crystal; case; theory; remark; result
Sr-site co-substituted SrTiO3 perovskite (1 Bi + 1 Li, 8-f.u. cell); minimum-energy configuration among those examined, no residual stress, sp. gr. P4mm; DD-PBE0 on r²SCAN+rVV10 geometries; not checked against measurements; theoretical bandgap energy 3.6 eV
antipolar orthorhombic (Pbca) ZrO2 with Ca on 3.12% of the cation sites and compensating vacancies on 1.56% of the O sites; clamped to the polar phase's (111) plane at -3% biaxial strain, in its own lowest orientation, one quasi-random Zr31CaO63 cell; LDA; not checked against measurements; theoretical bandgap energy (counting any defect levels) 3.7 eV